[r2SCAN+rVV10] Ag2Cu3F8(110) surface (space group C2/m), film thickness 5.1 Å: magnetic moment = 0.23 μB per atom
[r²SCAN] AlPtNi12Cu2 (space group I4/mmm): magnetic moment = 0.43 μB per atom